Computed values

crystal & space group & case & functional & remark & result \\
\hline
Y2IrIn & P4/mmm & - & r²SCAN & - & lattice constant a 3.468 angstrom; lattice constant c 7.762 angstrom; volumetric mass density 8.626 g/cm3; average nearest-neighbor distance 3.049 angstrom; shortest interatomic distance 2.963 angstrom \\
WCr₂ & Fd-3m & Ni at the Cr position, on 1 of 16 sublattice sites & r²SCAN & - & lattice constant a 6.753 angstrom; average nearest-neighbor distance at the 6-coordinate dopant site 2.433 angstrom; relative variation of the volume per atom -0.508 % \\
Ge4Si7C & R3 & - & r²SCAN & - & lattice constant a 6.491 angstrom; lattice constant c 18.68 angstrom \\
Ta₄Mo₃ & I4/mmm & Zr at the Ta position (14-fold site), on 1 of 20 sublattice sites & r²SCAN & - & lattice constant a 3.230 angstrom; lattice constant c 22.69 angstrom; average nearest-neighbor distance at the 14-coordinate dopant site 3.027 angstrom; relative variation of the volume per atom 0.612 % \\
Mo₃VSe₇Te & Cm & - & r²SCAN+D3(BJ) & - & lattice constant a 11.60 angstrom; unit-cell parameter b 6.693 angstrom; lattice constant c 6.697 angstrom \\
ScZr₂N₃ & - & (10-10) surface slab, thickness ≈ 11 Å, indexed as {211} in the underlying cubic cell & GGA-PBEsol & - & lattice constant a 3.200 angstrom; unit-cell parameter b 7.829 angstrom; average nearest-neighbor distance 2.138 angstrom; vertical distance between the top and bottom atoms 9.853 angstrom \\
Mg₂Mo₃O₈ & P6₃mc & Ta at the Mg position (6-fold site), on 1 of 4 sublattice sites & r²SCAN & doubtful: a label or description may not fit the structure that was computed & lattice constant a 5.774 angstrom; lattice constant c 10.42 angstrom; average nearest-neighbor distance at the 6-coordinate dopant site 2.014 angstrom; relative variation of the volume per atom 1.480 % \\
V₅W₁₁ & P4/mmm & - & r²SCAN & - & lattice constant a 6.215 angstrom; lattice constant c 6.223 angstrom \\
Mg₄Au₃Bi & R-3m & - & r²SCAN & - & lattice constant a 4.649 angstrom; lattice constant c 25.83 angstrom \\
ordered HgS₀.₁₂₅Te₀.₈₇₅ & Fmm2 & - & r²SCAN & - & lattice constant a 9.182 angstrom; unit-cell parameter b 18.36 angstrom; lattice constant c 12.97 angstrom \\
mcbirneyite (Cu₃V₂O₈) & - & Re at the vanadium position, on 1 of 4 sublattice sites & r²SCAN & - & lattice constant a 5.213 angstrom; unit-cell parameter b 5.387 angstrom; lattice constant c 6.565 angstrom; average nearest-neighbor distance at the 4-coordinate dopant site 1.753 angstrom; relative variation of the volume per atom 3.201 % \\
MgPb₄S₅ & Cm & - & GGA-PBEsol & - & lattice constant a 7.048 angstrom; unit-cell parameter b 12.19 angstrom; lattice constant c 16.97 angstrom \\